First-principles data

PBEsol+DMFT predicts that NbGaN2 (space group P3m1) has a largest paramagnetic-state d-shell local moment at long times of 0.114 Bohr magnetons, a largest instantaneous d-shell magnetic moment of 1.631 Bohr magnetons and a mass enhancement m*/m of 1.103.

vdW-DF gives CdSiN2 (space group I-42d) (at 10 GPa) a volume of 11.9 Å3/atom.

r2SCAN+SOC predicts that Pd2Au2Sn (space group I4/mmm) has a N(E) within ~0.2 eV of EF of 0.348 states/eV per atom.

HSE06 predicts that TiNbCAs (space group P-6m2) has a calculated bandgap energy of 0.00 eV.

r2SCAN+D3(BJ) gives ZrTi2SnS8 (space group P2/m) (+1.5% biaxial strain in the (001) plane, other dimensions held) an energy relative to the unstrained structure of 4.906 meV atom⁻¹ and an average in-plane stress (tensile positive) of 2.403 GPa.

r2SCAN gives NaBeAs (space group P-6m2) a density of 3.122 g/cm3, a mean nearest-neighbour (NN) spacing of 2.516 angstrom, an a-axis length of 3.800 angstrom, a lattice constant c of 4.548 angstrom and a smallest separation between any beryllium atom and another atom of 2.194 angstrom. Experiment gives NaBeAs (Ni2In type, P63/mmc) a density of 3.16 g/cm³ (directly measured density).

r2SCAN predicts that Sr2BiSbO6 (space group R-3) (at 8 GPa) has an a-axis length of 5.920 angstrom, a lattice constant c of 13.85 angstrom, a density of 7.134 g/cm3, a mean nearest-neighbour (NN) spacing of 2.098 angstrom, a shortest bond length from Bi to its first coordination sphere of 2.286 angstrom and a first-shell Bi bond distance (max.) of 2.286 angstrom.

r2SCAN predicts that BaRhSi2 (space group R-3m) has a room-temperature resistivity of 56.7 μΩ cm.

AM05 gives Rh3Ga2Al (space group P4/mmm) (on the lattice of Co3Ga2Al) a N(E) within ~0.2 eV of EF of 0.269 states/eV per atom.

PET-OMAD-S (machine-learned potential) predicts that BaPbW2O6 (space group Fm-3m) has a ΘD (elastic) of 353.5 K.

HSE12s predicts that MgPd2Cu (space group P4/mmm) has a N(E) within ~0.2 eV of EF of 0.156 states/eV per atom and an average band velocity magnitude at EF of 10.36 10⁵ m/s.

RPA@r2SCAN gives NiAs-type MgSe (space group P63/mmc) a ΔHf of -1.51 eV per atom. Experimentally, MgSe (rocksalt, Fm-3m) has a formation enthalpy of -272.3 kJ/mol (298 K).